Computed values

monoclinic FeNiB2 (space group #11), (010) face, 7.5 Å film; DFT-LDA (remark: doubtful); ionisation energy 5.49 eV